Simulation summary

HSE06-D3(BJ)//r2SCAN+rVV10 run on Ge(111), with one H on each top Ge atom, etch step (*Ge)GeH2Cl + HF(g) → *GeH + GeH2ClF(g) (HF breaking the last Ge-Ge back bond), 1.25 nm² cell (remark: its k-points omit Γ, so the gap may be too wide) finished: theoretical gap of the thin slab with its surface states (before the step) = 1.82 eV, highest occupied level of the slab (before the step, relative to vacuum) = -5.11 eV, lowest unoccupied level of the slab (before the step, relative to vacuum) = -3.29 eV, theoretical gap of the thin slab with its surface states (at the transition state) = 1.82 eV, theoretical gap of the thin slab with its surface states (after the step, with any gaseous product gone) = 1.82 eV, highest occupied level of the slab (after the step, with any gaseous product gone, relative to vacuum) = -4.86 eV
HSE06-D3(BJ)//r2SCAN+rVV10 run on SiO2(101) (α-cristobalite, 4.9 single silanols/nm²), reaction Ge-O-H* + Ti(OMe)4 → Ge-O-Ti(OMe)3* + MeOH (next cycle's ligand exchange; following O-H* + GeCl4 → O-GeCl3* + HCl and then O-GeCl3* + H2O → O-GeCl2(OH)* + HCl and then O-GeCl2(OH)* + H2O → O-GeCl(OH)2* + HCl and then O-GeCl(OH)2* + H2O → O-Ge(OH)3* + HCl; the grafted Ge is bonded to one O of the surface), lateral cell size 1.63 nm² finished: theoretical gap of the thin slab with its surface states (before the step) = 7.57 eV, highest occupied level of the slab (before the step, relative to vacuum) = -9.00 eV, lowest unoccupied level of the slab (before the step, relative to vacuum) = -1.44 eV, theoretical gap of the thin slab with its surface states (at the transition state) = 5.72 eV, theoretical gap of the thin slab with its surface states (after the step, with any gaseous product gone) = 6.01 eV, highest occupied level of the slab (after the step, with any gaseous product gone, relative to vacuum) = -7.78 eV
HSE06-D3(BJ)//r2SCAN+rVV10 run on Si0.5Ge0.5(100)-2×1 with one H saturating the dangling bond of each dimer atom, etch step H2O2(g) → H2O (near the surface, with no covalent bond to it) + O (on a further Ge and its neighbour Si), with the surface's Ge-Si parted (the first reaction of H2O2 near the Si-Si back bond of (*GeH)(*Si)2SiH), near the site: one Si that starts bonded to Si at 2.35, Ge at 2.38, Ge at 2.40 and Ge at 2.41 Å, 1.22 nm² cell (remark: a structure isn't fully relaxed; its k-points omit Γ, so the gap may be too wide; one random arrangement of the alloy) finished: theoretical gap of the thin slab with its surface states (at the transition state) = 0.95 eV
r2SCAN+rVV10 run on β-Si3N4(0001) with 6.0 NH2 and 6.0 NH per nm², reaction N-SiI3* + NH3 → N-SiI2(NH2)* + HI (co-reactant's ligand exchange; following N-H* + SiI4 → N-SiI3* + HI; the grafted Si is bonded to one NH of the surface), 1.50 nm² cell finished: theoretical gap of the thin slab with its surface states (before the step) = 2.33 eV, theoretical gap of the thin slab with its surface states (after the step, with any gaseous product gone) = 3.33 eV
HSE06-D3(BJ)//r2SCAN+rVV10 run on Si(111), with one H on each top Si atom, etch step (*Si)3SiBr + H2O(g) → (*Si)2SiBr(OH) + *SiH (H2O breaking the Si-Si back bond), 1.15 nm² cell (remark: its k-points omit Γ, so the gap may be too wide) finished: theoretical gap of the thin slab with its surface states (before the step) = 1.85 eV, highest occupied level of the slab (before the step, relative to vacuum) = -5.50 eV, lowest unoccupied level of the slab (before the step, relative to vacuum) = -3.65 eV, theoretical gap of the thin slab with its surface states (after the step, with any gaseous product gone) = 1.91 eV, highest occupied level of the slab (after the step, with any gaseous product gone, relative to vacuum) = -5.40 eV, lowest unoccupied level of the slab (after the step, with any gaseous product gone, relative to vacuum) = -3.48 eV